Calculated properties

Within LDA, TlAlF6 [R-3] is found to have an average electron effective mass of 0.65 m0.